DFT results

Formula  Space group  Case  Method  Upper cut-off frequency enclosing 50% of the integrated spectral thermal conductivity κ(ω) [1/cm]  Upper cut-off frequency enclosing 90% of the integrated spectral thermal conductivity κ(ω) [1/cm]
rhombohedral InMg₂SbO₆  R3, #146  T = 300 K  r²SCAN  71  133
cubic Co₅LiS₈  F-43m, #216  T = 600 K  r²SCAN  63  126
monoclinic RuNiCaO₆  C2, #5  T = 600 K  r2SCAN+U  71  182
beta-PtO₂  Pnnm, #58  T = 600 K  r²SCAN  133  213